Li2HfN2 (P-3m1): theory against experiment

Lattice constant c
- calculated, PBE: 5.464 Å
- calculated, r2SCAN: 5.421 Å
- experiment: 5.457 Å (hexagonal)

Lattice constant a
- calculated, PBE: 3.256 Å
- calculated, r2SCAN: 3.235 Å
- experiment: 3.253 Å (hexagonal)